DFT results

rev-vdW-DF2 run on CH on CoSi2(110) with mixed Co/Si termination, in-plane cell area 1.21 nm² (remark: not checked against measurements; the surface itself rearranges; lies above a mixture of thinner and denser layers in rev-vdW-DF2) finished: integral formation energy per adsorbate at 7.4 nm⁻², CH4(g)/H2(g) references = 1.35 eV
RPBE//rev-vdW-DF2 run on SiF adlayer on the Ir(111) surface, in-plane cell area 1.03 nm² (remark: the surface itself rearranges; at best metastable in rev-vdW-DF2; lies above a mixture of thinner and denser layers in rev-vdW-DF2) finished: mean formation energy per adsorbate at 14.5 per nm², referenced to HF(g), SiH4(g) and H2(g) = -1.20 eV
rev-vdW-DF2 run on surface-bound N(CH3)2 on the Si-terminated (112) plane of tetragonal-phase MoSi2, in-plane cell area 1.24 nm² (remark: not checked against measurements; the surface itself rearranges; a forced packing, past saturation) finished: mean formation energy per adsorbate at 7.3 per nm², referenced to CH4(g), NH3(g) and H2(g) = 1.90 eV
rev-vdW-DF2 run on BH adlayer on the Pt(111) surface, in-plane cell area 1.29 nm² finished: integral formation energy per adsorbate at 0.8 nm⁻², BH3(g)/H2(g) references = -2.34 eV, integral formation energy per adsorbate at 2.3 nm⁻², BH3(g)/H2(g) references = -2.31 eV, integral formation energy per adsorbate at 4.7 nm⁻², BH3(g)/H2(g) references = -2.23 eV, integral formation energy per adsorbate at 7.0 nm⁻², BH3(g)/H2(g) references = -2.16 eV, integral formation energy per adsorbate at 9.3 nm⁻², BH3(g)/H2(g) references = -2.05 eV, integral formation energy per adsorbate at 11.7 nm⁻², BH3(g)/H2(g) references = -1.94 eV
rev-vdW-DF2 run on Si-terminated (210) surface of HfSi (indexed with b < c < a) with a layer of adsorbed N atoms, in-plane cell area 1.07 nm² (remark: not checked against measurements; the surface itself rearranges; lies above a mixture of thinner and denser layers in rev-vdW-DF2) finished: average formation energy per adsorbate at a coverage of 9.4 nm⁻², relative to gas-phase N2 = -1.14 eV
RPBE//rev-vdW-DF2 run on an adlayer of atomic C on Ni/Si-terminated NiSi(111), 1.16 nm² cell (remark: not checked against measurements; the surface itself rearranges; at best metastable in rev-vdW-DF2; lies above a mixture of thinner and denser layers in rev-vdW-DF2) finished: integral formation energy per adsorbate at 12.1 nm⁻², CH4(g)/H2(g) references = 2.73 eV
rev-vdW-DF2 run on an adlayer of EtCp on Ni-terminated δ-Ni2Si(100) (axes b < a < c), 1.05 nm² cell (remark: not checked against measurements) finished: integral formation energy per adsorbate at 1.0 nm⁻², CH4(g)/H2(g) references = 5.38 eV, integral formation energy per adsorbate at 1.9 nm⁻², CH4(g)/H2(g) references = 5.49 eV, integral formation energy per adsorbate at 2.9 nm⁻², CH4(g)/H2(g) references = 5.98 eV, integral formation energy per adsorbate at 3.8 nm⁻², CH4(g)/H2(g) references = 6.36 eV, integral formation energy per adsorbate at 4.8 nm⁻², CH4(g)/H2(g) references = 6.79 eV
RPBE//rev-vdW-DF2 run on an adlayer of CH3O on Mo(111), 1.2 nm² cell (remark: the surface itself rearranges) finished: mean formation energy per adsorbate at 11.6 per nm², referenced to CH4(g), H2O(g) and H2(g) = 1.32 eV, mean formation energy per adsorbate at 13.3 per nm², referenced to CH4(g), H2O(g) and H2(g) = 1.71 eV
RPBE//rev-vdW-DF2 run on CH3CH(CH3)O overlayer on C54 TiSi2(131) (mixed Si/Ti termination, a < b < c), in-plane cell area 1.11 nm² (remark: not checked against measurements; the surface itself rearranges; at best metastable in rev-vdW-DF2; a forced packing, past saturation; may be far too high, as forms that rebuild the surface were set aside) finished: mean formation energy per adsorbate at 7.2 per nm², referenced to CH4(g), H2O(g) and H2(g) = 4.00 eV
optB88-vdW//rev-vdW-DF2 run on overlayer of NH on Si-terminated NiSi2(111), in-plane cell area 1.15 nm² (remark: not checked against measurements; lies above a mixture of thinner and denser layers in rev-vdW-DF2) finished: integral formation energy per adsorbate at 3.5 nm⁻², NH3(g)/H2(g) references = 0.17 eV
RPBE//rev-vdW-DF2 run on N adatoms on the Si-terminated (011) surface of MnP-type RhSi (axes b < a < c), in-plane cell area 1.58 nm² (remark: not checked against measurements; the surface itself rearranges; at best metastable in rev-vdW-DF2) finished: average formation energy per adsorbate at a coverage of 13.9 nm⁻², relative to gas-phase N2 = 1.18 eV
r2SCAN+rVV10//rev-vdW-DF2 run on an adlayer of Cp on Ru(10-15), 1.69 nm² cell (remark: not checked against measurements) finished: integral formation energy per adsorbate at 0.6 nm⁻², CH4(g)/H2(g) references = 3.75 eV, integral formation energy per adsorbate at 1.2 nm⁻², CH4(g)/H2(g) references = 3.88 eV, integral formation energy per adsorbate at 1.8 nm⁻², CH4(g)/H2(g) references = 3.92 eV, integral formation energy per adsorbate at 2.4 nm⁻², CH4(g)/H2(g) references = 3.94 eV, integral formation energy per adsorbate at 3.0 nm⁻², CH4(g)/H2(g) references = 4.23 eV, integral formation energy per adsorbate at 3.5 nm⁻², CH4(g)/H2(g) references = 4.59 eV